α-cristobalite SiO2(101) surface with 4.9 single silanol groups per nm², band of the symmetric C-H stretch of CH3 bonded to Si (3 modes per cell) at the reacting site before the step O-SiMe3* + AlMe3 → O-AlMe2* + SiMe4 (earlier: SiMe3(NMe2) binds at O-H and loses NMe2 as HNMe2), 1.6 nm² supercell by rev-vdW-DF2 → avg. bond length (stretching bonds) 1.103 Å